First-principles data

Calculations on MgScRu (P-62m) with PBEsol yield a shear modulus (Hill average) of 31.14 GPa, a Young's modulus (Hill average) of 84.87 GPa, an elastic constant C11 of 145.9 GPa, an elastic constant C12 of 100.6 GPa, an elastic constant C13 of 79.46 GPa and an elastic constant C33 of 126.4 GPa.

Calculations on ordered HgS0.25Se0.75 (P-4m2) with PET-OMAD-S (machine-learned potential) yield a shear modulus (Hill average) of 13.63 GPa, a Young's modulus (Hill average) of 37.59 GPa, an elastic constant C11 of 76.96 GPa, an elastic constant C12 of 31.85 GPa, an elastic constant C13 of 46.99 GPa and an elastic constant C33 of 60.45 GPa.

With PBEsol, we obtain for In3GaP2Sb2 (Pmm2) a shear modulus (Hill average) of 26.28 GPa, a Young's modulus (Hill average) of 67.99 GPa, a Poisson's ratio (Hill average) of 0.294, a Vickers hardness (empirical estimate) of 3.968 GPa, a longitudinal speed of sound in a polycrystal of 4.128 km/s and a transverse speed of sound in a polycrystal of 2.231 km/s.

Calculations on Ni5SiAs (P4/mmm) with PET-OMat-S (machine-learned potential) yield a shear modulus (Hill average) of 73.95 GPa, a Young's modulus (Hill average) of 195.4 GPa, an elastic constant C11 of 256.2 GPa, an elastic constant C12 of 126.7 GPa, an elastic constant C13 of 158.7 GPa and an elastic constant C33 of 239.2 GPa.

Calculations on NaMgAsO4 (I-4) with PBEsol yield a shear modulus (Hill average) of 17.67 GPa, a Young's modulus (Hill average) of 46.90 GPa, an elastic constant C11 of 75.74 GPa, an elastic constant C12 of 32.97 GPa and an elastic constant C13 of 36.43 GPa.

Calculations on the molybdenum vanadium tantalum carbide MoV2TaC4 (R3m) with PET-OMat-S (machine-learned potential) yield a shear modulus (Hill average) of 174.1 GPa, a Young's modulus (Hill average) of 433.7 GPa, an elastic constant C11 of 508.4 GPa, an elastic constant C12 of 156.4 GPa, an elastic constant C13 of 185.6 GPa and an elastic constant C33 of 487.5 GPa.

Calculations on Na2Li2TiO4 (C2/m) with MACE-MPA-0 (machine-learned potential) yield a shear modulus (Hill average) of 45.00 GPa, a Young's modulus (Hill average) of 111.2 GPa, a Poisson's ratio (Hill average) of 0.236, a longitudinal speed of sound in a polycrystal of 6.861 km/s, a transverse speed of sound in a polycrystal of 4.035 km/s and an elastic Debye temperature of 590.5 K.

Calculations on intermetallic TiV2Mn3 (P4/mmm) with PET-OMat-S (machine-learned potential) yield a shear modulus (Hill average) of 91.46 GPa, a Young's modulus (Hill average) of 238.0 GPa, an elastic constant C11 of 388.3 GPa, an elastic constant C12 of 107.2 GPa, an elastic constant C13 of 105.5 GPa and an elastic constant C33 of 382.1 GPa.

Calculations on the indium gallium aluminum arsenide InGaAlAs3 (C222_1) with MACE-MPA-0 (machine-learned potential) yield a shear modulus (Hill average) of 27.20 GPa, a Young's modulus (Hill average) of 71.22 GPa, a Poisson's ratio (Hill average) of 0.309, a Vickers hardness (empirical estimate) of 4.107 GPa, a longitudinal speed of sound in a polycrystal of 4.556 km/s and a transverse speed of sound in a polycrystal of 2.394 km/s.

Calculations on intermetallic HgTl (Pm-3m) with PET-OMAD-S (machine-learned potential) yield a shear modulus (Hill average) of 2.78 GPa, a Young's modulus (Hill average) of 8.11 GPa, an elastic constant C11 of 32.70 GPa, an elastic constant C12 of 31.81 GPa, an elastic constant C44 of 7.29 GPa and a Poisson's ratio (Hill average) of 0.458.

With PET-MAD-S 1.6 (machine-learned potential), we obtain for the cesium magnesium beryllium fluoride CsMgBeF5 (P1) a shear modulus (Hill average) of 8.26 GPa, a Young's modulus (Hill average) of 21.12 GPa, a Poisson's ratio (Hill average) of 0.279, a longitudinal speed of sound in a polycrystal of 2.990 km/s, a transverse speed of sound in a polycrystal of 1.656 km/s and an elastic Debye temperature of 209.6 K.

With PBEsol, we obtain for the lead cadmium selenide Pb4CdSe5 (R-3m) a shear modulus (Hill average) of 24.41 GPa, a Young's modulus (Hill average) of 64.08 GPa, an elastic constant C11 of 85.93 GPa, an elastic constant C12 of 40.68 GPa and an elastic constant C13 of 44.92 GPa.